Crystal  Case  Theory  Result
polar orthorhombic (Pca21) HfO2 with Y on 6.25% of the cation sites and compensating vacancies on 1.56% of the O sites  (001) film at -1% biaxial strain, one quasi-random Hf30Y2O63 cell  r²SCAN+rVV10  Bader charge of Hf (average) 2.73 e
non-polar orthorhombic (Pbcn) HfO2 with N on 3.12% of the anion sites and compensating vacancies on 1.56% of the O sites  epitaxially constrained to the polar phase's +2% biaxially strained (111) plane, in its own most stable orientation, Hf32O61N2 cell  r²SCAN+rVV10  Bader charge of Hf (average) 2.72 e; Bader charge of O (average) -1.37 e; Bader charge of N (average) -1.73 e